Calculated properties

We ran r2SCAN+rVV10 on C7H4BClF3KO [P21/c, #14] and found that its formation energy is -0.93 eV per atom. When TaNb6Ir [Cmmm, #65] is calculated with r2SCAN, the formation energy is -0.23 eV per atom. We ran r2SCAN on TaRhZn [P63/mmc, #194] and found that its formation energy is -0.40 eV per atom. We ran r2SCAN on Cr3Fe3SiAs2 [P-62m] and found that its formation energy is -0.17 eV per atom.